Computed values

1. Pb(HF2)2 (Fddd, No. 70): r2SCAN shifted to the HSE06 gap refractive index at 589 nm for light polarized along a 1.61, refractive index along the b axis at 589 nm 1.60, nc(589 nm) 1.57
2. YBiIrO6 (P-31c, No. 163): r2SCAN shifted to the HSE06 gap RI at 589 nm (polarization ⊥ c) 2.09, nc(589 nm) 2.02
3. MgMn2(PO4)2F2 (P-1): r2SCAN+U shifted to the HSE06 gap refractive index at 58° from [001] at a wavelength of 589 nm 1.67, refractive index at 589 nm in a direction 36° from the a axis 1.82, index of refraction at 36° to the b-axis for a wavelength of 589 nm 1.91
4. C16H18FNO2 (C2, No. 5): r2SCAN+rVV10 shifted to the HSE06 gap refractive index at 40° from [001] at a wavelength of 589 nm 1.66, refractive index at 589 nm in a direction 44° from the a axis 1.68, refractive index along the b axis at 589 nm 1.76
5. LiCa2IO6 (P21/c, No. 14): r2SCAN shifted to the HSE06 gap refractive index at 18° from [001] at a wavelength of 589 nm 1.84, refractive index along the b axis at 589 nm 1.85, refractive index at 589 nm in a direction 16° from the a axis 1.85
6. Rb3Na3CrBr8 (C2/m, No. 12): r2SCAN+U+rVV10 shifted to the HSE06 gap n(589 nm) for E ⊥ bc 1.64, refractive index along the b axis at 589 nm 1.66, nc(589 nm) 1.67
7. YPuS3 (Pnma, No. 62): r2SCAN shifted to the HSE06 gap refractive index at 589 nm for light polarized along a 2.31, refractive index along the b axis at 589 nm 2.68, nc(589 nm) 2.80
8. K2BiInO4 (P2/m, No. 10): r2SCAN shifted to the HSE06 gap refractive index at 589 nm normal to the ab plane 2.07, refractive index along the b axis at 589 nm 2.19, refractive index at 589 nm for light polarized along a 2.25
9. C26H10N4S4 (P-1, No. 2): r2SCAN+rVV10 shifted to the HSE06 gap refractive index at 48° from [001] at a wavelength of 589 nm 0.90, index of refraction at 35° to the b-axis for a wavelength of 589 nm 1.15, refractive index at 589 nm in a direction 36° from the a axis 2.28
10. K3Cu2PdF9 (P4/mmm): r2SCAN shifted to the HSE06 gap RI at 589 nm (polarization ⊥ c) 1.72, nc(589 nm) 1.76
11. RbPbScBr6 (P-31c, No. 163): r2SCAN shifted to the HSE06 gap + spin-orbit coupling RI at 589 nm (polarization ⊥ c) 2.00, nc(589 nm) 1.90
12. ZnMn3O(PO4)3 (P21/m, No. 11): r2SCAN+U shifted to the HSE06 gap refractive index at 589 nm in a direction 40° from the a axis 1.83, refractive index at 49° from [001] at a wavelength of 589 nm 2.02, refractive index along the b axis at 589 nm 2.20
13. C13H10FNO (P21): r2SCAN+rVV10 shifted to the HSE06 gap refractive index at 39° from [001] at a wavelength of 589 nm 1.72, refractive index at 589 nm in a direction 31° from the a axis 1.98, refractive index along the b axis at 589 nm 1.99
14. BiNiB3O7 (Aem2, No. 39): r2SCAN+U shifted to the HSE06 gap refractive index at 589 nm for light polarized along a 2.02, refractive index along the b axis at 589 nm 2.02, nc(589 nm) 1.98
15. CaMn(SO4)2 (C2/m, No. 12): r2SCAN+U shifted to the HSE06 gap refractive index along the b axis at 589 nm 1.63, refractive index at 589 nm in a direction 7° from the a axis 1.63, refractive index at 589 nm nearly normal to the ab plane 1.65
16. TlVO2(TeO3) (Pna21, No. 33): r2SCAN shifted to the HSE06 gap refractive index at 589 nm for light polarized along a 2.37, refractive index along the b axis at 589 nm 2.30, nc(589 nm) 2.44
17. Na4PoS (I41/amd, No. 141): r2SCAN+rVV10 shifted to the HSE06 gap RI at 589 nm (polarization ⊥ c) 2.21, nc(589 nm) 2.23
18. Cr2RhWO8 (Cmmm, No. 65): r2SCAN+U shifted to the HSE06 gap refractive index at 589 nm for light polarized along a 0.31, refractive index along the b axis at 589 nm 2.62, nc(589 nm) 4.07
19. Ac2H4Te (R-3m): r2SCAN shifted to the HSE06 gap RI at 589 nm (polarization ⊥ c) 2.61, nc(589 nm) 2.66
20. Ag2ZrS3 (C2/m, No. 12): r2SCAN shifted to the HSE06 gap refractive index at 589 nm in a direction 22° from the a axis 3.03, refractive index along the b axis at 589 nm 3.18, refractive index at 21° from [001] at a wavelength of 589 nm 3.27
21. Fr4OsO4 (I4/m, No. 87): r2SCAN+rVV10 shifted to the HSE06 gap RI at 589 nm (polarization ⊥ c) 2.15, nc(589 nm) 2.04
22. C7H8Br3N (P21/c, No. 14): r2SCAN+rVV10 shifted to the HSE06 gap refractive index at 589 nm in a direction 29° from the a axis 1.83, refractive index along the b axis at 589 nm 1.95, refractive index at 38° from [001] at a wavelength of 589 nm 2.05
23. BaAg2TiF8 (P2/m, No. 10): r2SCAN shifted to the HSE06 gap refractive index at 589 nm in a direction 34° from the a axis 1.64, refractive index along the b axis at 589 nm 1.65, refractive index at 40° from [001] at a wavelength of 589 nm 1.69
24. Cs2ThS3 (C2/m, No. 12): r2SCAN+rVV10 shifted to the HSE06 gap refractive index at 589 nm normal to the ab plane 2.15, refractive index along the b axis at 589 nm 2.19, refractive index at 589 nm for light polarized along a 2.20